{"compound": "rhombohedral LaAlO3", "space_group": "R-3c", "system": "N on O's site next to Si on Al's site, charge 0, C1 symmetry", "method": "PBEsol at r2SCAN's lattice", "length of the defect's N-Si bond [angstrom]": 1.790}